- amorphous SiO2 film surface with an areal OH density of 4.1/nm², reaction [C4H10O3P]* + Ru(dmbd)(CO)3 → [C4H10O3P]Ru(dmbd)(CO)2* + CO (Ru(dmbd)(CO)3 = tricarbonyl(2,3-dimethylbutadiene)ruthenium) at a full inhibitor layer of butylphosphonic acid (bound by BuPO3H2 + OH* → PC4H10O3* + H2O; 3.4 per nm²), 1.45 nm² surface unit cell: optB88-vdW//r2SCAN+rVV10 (remark: not checked against measurements; one patch of a glass that a learned potential made; the slab has a lower form) final-state energy with products adsorbed, relative to reactants at infinite separation 0.32 eV, ΔE, separated reactants → separated products 0.53 eV
- clean ruthenium (0001) surface, reaction SiH3(NiPr2) → SiH2(NiPr2)* + H* (SiH3(NiPr2) = (diisopropylamino)silane), 1.01 nm² surface unit cell: optB88-vdW//r2SCAN+rVV10 (remark: not checked against measurements; other bonds change too) final-state energy with products adsorbed, relative to reactants at infinite separation -3.46 eV
- surface reaction CH2CC* + O* ⟶ CHCC* + OH* on the Mo(321) slab: optB88-vdW//rev-vdW-DF2 (remark: not checked against measurements) surface reaction energy ΔE, each adsorbate in its own cell 0.24 eV
- clean tungsten (110) surface, reaction Hf(OtBu)4 → C16H35HfO4* + H* (by C-H scission; Hf(OtBu)4 = tetrakis(tert-butoxo)hafnium) at a full inhibitor layer of trimethoxy(propyl)silane (bound by Si(nPr)(OMe)3 → SiC5H13O2* + CH2O* + ½ H2; 2.0 per nm²), 1.48 nm² surface unit cell: r2SCAN+rVV10 (remark: not checked against measurements; the inhibitors move aside, over an unknown barrier) final-state energy with products adsorbed, relative to reactants at infinite separation 0.07 eV
- non-crystalline SiO2 with 1 mol of OH per 6 mol of Si (simulation cell Si36O75H6), reaction Si-OH + HCl → Si-Cl + H2O of one molecule with one Si-OH bond, 3-bond average, typical sites: rev-vdW-DF2 on r2SCAN+rVV10 geometries (remark: the same calculation in r2SCAN+rVV10 missed its lab check on reaction energies; the glass is a bond-switching model) ΔE_rxn (vs. free molecule + empty glass, by-product removed to the gas phase, negative = favourable) 0.31 eV
- clean copper (111) surface, reaction Ru(tmm)(CO)3 → Ru(tmm)(CO)2* + CO* (Ru(tmm)(CO)3 = tricarbonyl(trimethylenemethane)ruthenium) at a full inhibitor layer of acetylacetone (enol) (bound by Hacac → C5H7O2* + ½ H2; 2.7 per nm²), less one molecule per cell,, 1.48 nm² surface unit cell: optB88-vdW//r2SCAN+rVV10 (remark: not checked against measurements; the inhibitors move aside, over an unknown barrier) final-state energy with products adsorbed, relative to reactants at infinite separation -1.05 eV
- Si(100)-(2×1), with one H on each dimer atom, etch step (*Ge)(*Si)(*SiH)SiH + F2(g) → (*Si)(*SiH)SiHF + *GeF (F2 breaking the Si-Ge back bond; Ge in place of one of the site's Si neighbours), 1.18 nm² cell: ωB97M-V//r2SCAN+rVV10 (remark: not checked against measurements) E(product) − E(separated reactants) -6.31 eV
- amorphous Si3N4 with NH2 and NH surface densities of 4.3 and 4.3 nm⁻², etch step (*N)3SiF + HF(g) + H2O(g) → (*N)2SiF2 + *NH + H2O(g) (HF breaking the Si-N back bond, with H2O as the proton's relay), attack on the 1.74 Å bond of the Si with pre-reaction bonds to F (1.61 Å) and N (1.74, 1.74, 1.75 Å), in a cell of 1.16 nm²: RPBE//r2SCAN+rVV10 (remark: not checked against measurements; its edge-sharing tetrahedra may be unusually reactive; one patch of a glass that a learned potential made; one site of one small amorphous model; the surface is metastable, as it has a lower form) E(separated products) − E(separated reactants) -0.60 eV, reaction energy from separated reactants to adsorbed products -0.87 eV, desorption energy E_des of the volatile product 0.27 eV
- cleavage of hydrogen from surface-bound CH2N, with HCN and H both staying adsorbed, on C54-TiSi2(111) terminated by silicon: optB88-vdW//rev-vdW-DF2 (remark: not checked against measurements) surface reaction energy ΔE, each adsorbate in its own cell 0.05 eV
- CH3OH* → CH2OH* + H* on Ni(111): optB88-vdW//rev-vdW-DF2 (remark: not checked against measurements) surface reaction energy ΔE, each adsorbate in its own cell 0.19 eV
- loss of one N atom from adsorbed HCN to the Al/Co-terminated CoAl(110) surface, leaving CH* and N*: r2SCAN+rVV10//rev-vdW-DF2 (remark: not checked against measurements; the slab's lower magnetic state isn't used) surface reaction energy ΔE, each adsorbate in its own cell 0.00 eV
- NH2* decomposition into NH* and H* on iridium (111) precovered with 7.8 NH nm⁻², 1.03 nm² surface supercell: r2SCAN+rVV10//rev-vdW-DF2 (remark: not checked against measurements) surface reaction energy ΔE, each adsorbate in its own cell 0.16 eV
- HCN* → CN* + H* on the Si-terminated tetragonal MoSi2(112) surface: optB88-vdW//rev-vdW-DF2 (remark: not checked against measurements; the surface itself rearranges) surface reaction energy ΔE, each adsorbate in its own cell 0.12 eV
- reaction of RhF* with H* forming Rh* and HF* on Rh(111): r2SCAN+rVV10//rev-vdW-DF2 (remark: this method puts whole depositions too far uphill; the slab's lower magnetic state isn't used) surface reaction energy ΔE, each adsorbate in its own cell 0.99 eV
- hydroxylated α-Al2O3 substrate, (0001) face, bridging OH site density 15.3 nm⁻², reaction O-MoF5* + H2O → O-MoF4(OH)* + HF (co-reactant's ligand exchange; following O-H* + MoF6 → O-MoF5* + HF; the grafted Mo is bonded to one O of the surface), surface cell area 1.37 nm²: RPBE//r2SCAN+rVV10 (remark: not checked against measurements; other bonds change too) energy of reaction between isolated reactants and isolated products -0.09 eV, desorption energy of the gas-phase product -0.04 eV